DFT results

Q: What does PBE0-D3(BJ) on r2SCAN+rVV10 geometries give for the reaction Si-O + HF → Si-F + H-O of one molecule with one Si-O bond in hydrogen-free a-SiOC containing 9 at.% carbon (Si42C10O64 cell) (for cleavage of one 1.67 Å bond selected for a low transition-state energy, where the attacked Si has 4 O neighbors and the departing O has 2 Si neighbors, with an Si–O–Si angle of 133°) (remark: barely checked against measurements; the glass is a bond-switching model; probably about 0.2 eV too low, to judge by coupled cluster on molecules)?
A: The E(TS) − E(free molecule) − E(empty glass) is 0.17 eV and the ΔE‡ relative to the molecule's lowest minimum beside the bond is 0.67 eV.